{"compound": "CoPtNiSi3", "space_group": "R3m", "method": "r2SCAN meta-GGA", "mean density of states in a window of roughly ±0.4 eV centred on EF [states/eV per atom]": 0.451}
{"compound": "stannite-type copper cobalt germanium sulfide", "system": "point defect Al_{Ge}, 1 out of 4", "method": "GGA-PBEsol", "remark": "not the ground state; doubtful: the moment doesn't fit the electron count, so bands are partly filled on this k-mesh", "mean density of states in a window of roughly ±0.4 eV centred on EF [states/eV per atom]": 0.477, "spin polarization near the Fermi level [%]": -32.15, "net spin magnetic moment per cell [μ_B]": 11.19, "maximum site-projected spin moment [μ_B]": 1.947}
{"compound": "rock-salt ZrN", "space_group": "Fm-3m", "system": "Ru substituting for Zr, 12.5% Ru", "method": "DFT-LDA", "mean density of states in a window of roughly ±0.4 eV centred on EF [states/eV per atom]": 0.380}
{"compound": "W4Mo3CrC8", "space_group": "Amm2", "method": "r2SCAN meta-GGA", "mean density of states in a window of roughly ±0.4 eV centred on EF [states/eV per atom]": 0.199}
{"compound": "skutterudite SrPt4Ge12", "system": "point defect Si_{Ge}, doped with 4.17% silicon", "method": "r2SCAN+SOC", "mean density of states in a window of roughly ±0.4 eV centred on EF [states/eV per atom]": 0.465}
{"compound": "Ca2MnAlO5", "space_group": "Ima2", "system": "point defect Cl_{O} (next to 2 Al), 1 out of 20", "method": "r2SCAN meta-GGA", "mean density of states in a window of roughly ±0.4 eV centred on EF [states/eV per atom]": 0.036, "net spin magnetic moment per cell [μ_B]": 17, "maximum site-projected spin moment [μ_B]": 3.634}
{"compound": "Pt4Pd3Al", "space_group": "C2/m", "system": "point defect Cd_{Al}, 1 out of 4", "method": "optB86b-vdW", "mean density of states in a window of roughly ±0.4 eV centred on EF [states/eV per atom]": 1.028}
{"compound": "ditantalum silicide (Ta2Si)", "space_group": "I4/mcm", "system": "point defect Pb_{Si}, 1 out of 8", "method": "BEEF-vdW", "mean density of states in a window of roughly ±0.4 eV centred on EF [states/eV per atom]": 0.608}